Simulation summary

| Compound | Space group | Functional | Result | measured |
|---|---|---|---|---|
| TiVC2 | P4/mmm | PET-OMAD-S (machine-learned potential) | elastic constant C<sub>44</sub> 141.2 GPa; ν (Hill average) 0.225; polycrystalline P-wave velocity 9.355 km s⁻¹; polycrystalline transverse sound velocity 5.576 km s⁻¹; Debye temperature (elastic) 875.0 K | - |
| Fe3Co2Al | P4/mmm | EAM (force field) | elastic constant C<sub>44</sub> 97.39 GPa; ν (Hill average) 0.318; polycrystalline P-wave velocity 5.039 km s⁻¹; polycrystalline transverse sound velocity 2.605 km s⁻¹; Debye temperature (elastic) 378.3 K | - |
| TlGaTe<sub>2</sub> | I4/mcm, tetragonal | PET-MAD-S 1.6 (machine-learned potential) | elastic constant C<sub>44</sub> 11.61 GPa; ν (Hill average) 0.277; polycrystalline P-wave velocity 2.405 km s⁻¹; polycrystalline transverse sound velocity 1.337 km s⁻¹; Debye temperature (elastic) 140.0 K | Debye temperature 155 K (TlSe type) |
| Mg4AlIn3 | R-3m | PET-MAD-S 1.6 (machine-learned potential) | elastic constant C<sub>44</sub> 26.34 GPa; highest Gamma-point phonon wavenumber of the calculated cell 268.5 1/cm; excess enthalpy over a mechanical mixture of R-3m MgAl and R-3m MgIn 14.59 meV per atom; ν (Hill average) 0.306; polycrystalline P-wave velocity 4.215 km s⁻¹; polycrystalline transverse sound velocity 2.230 km s⁻¹ | - |
| ordered HgSe<sub>0.8</sub>Te<sub>0.2</sub> | I-4m2, tetragonal | MACE-MPA-0 (machine-learned potential) | elastic constant C<sub>44</sub> 21.18 GPa; ν (Hill average) 0.342; polycrystalline P-wave velocity 2.775 km s⁻¹; polycrystalline transverse sound velocity 1.359 km s⁻¹; Debye temperature (elastic) 142.8 K | - |
| ordered Mg<sub>0.2</sub>Cd<sub>0.8</sub>Se<sub>0.6</sub>Te<sub>0.4</sub> | R3m, rhombohedral | MACE-MPA-0+D3(BJ) (machine-learned potential) | elastic constant C<sub>44</sub> 10.11 GPa; ν (Hill average) 0.368; polycrystalline P-wave velocity 3.341 km s⁻¹; polycrystalline transverse sound velocity 1.527 km s⁻¹; Debye temperature (elastic) 163.4 K | - |
| TiTa<sub>7</sub>Al<sub>2</sub>C<sub>6</sub> | P3m1, trigonal | PET-OMat-S (machine-learned potential) | elastic constant C<sub>44</sub> 163.1 GPa; ν (Hill average) 0.227 | - |
| CdNiS<sub>2</sub> | P3m1, trigonal | GGA-PBE | elastic constant C<sub>44</sub> 10.72 GPa; highest spin moment of any atom 0.886 μ_B; ν (Hill average) 0.377 | - |
| ordered MgSn<sub>0.25</sub>Si<sub>0.75</sub>N<sub>2</sub> | P3m1, trigonal | PET-OMAD-S+D3(BJ) (machine-learned potential) | elastic constant C<sub>44</sub> 63.88 GPa; highest Gamma-point phonon wavenumber of the calculated cell 1012 1/cm; excess enthalpy over a mechanical mixture of P3m1 MgSiN<sub>2</sub> and P3m1 MgSnN<sub>2</sub> -2.856 meV per atom; ν (Hill average) 0.284; polycrystalline P-wave velocity 8.243 km s⁻¹; polycrystalline transverse sound velocity 4.525 km s⁻¹ | - |
| In<sub>2</sub>Te<sub>5</sub> | I4/m, tetragonal | PBE+D3(BJ) | elastic constant C<sub>44</sub> 13.55 GPa; ν (Hill average) 0.206; polycrystalline P-wave velocity 2.714 km s⁻¹; polycrystalline transverse sound velocity 1.651 km s⁻¹; Debye temperature (elastic) 167.6 K | - |
| TiSiC2 | P63mc | MACE-MPA-0 (machine-learned potential) | elastic constant C<sub>44</sub> 63.15 GPa | - |
| InGaAlAs<sub>3</sub> | P3m1, trigonal | PET-OMAD-S (machine-learned potential) | elastic constant C<sub>44</sub> 26.55 GPa; ν (Hill average) 0.284; hardness (Vickers, empirical estimate) 4.605 GPa; polycrystalline P-wave velocity 4.538 km s⁻¹; polycrystalline transverse sound velocity 2.492 km s⁻¹; Debye temperature (elastic) 284.4 K | - |